A complex of Zr incorporated on the Al sublattice and the N vacancy in wurtzite AlN (charge -1, spin 1/2, about Cs symmetry, nucleus: N with 4 Al at 1.85 to 1.94 Å, 3.71 Å from the atom with the most spin, mean of 2 alike) was studied in HSE06, where its a_iso(¹⁴N) equals 2.18 MHz, its dipolar hyperfine coupling T of ¹⁴N (A∥ = A_iso + 2T) equals 0.56 MHz, its C_Q(¹⁴N) equals -0.15 MHz, its asymmetry parameter η equals 0.79, its integrated spin magnetization in the atom's Voronoi volume equals 0.008 electrons and its net s-electron spin within the atom's projector augmented-wave sphere equals 0.001 electrons.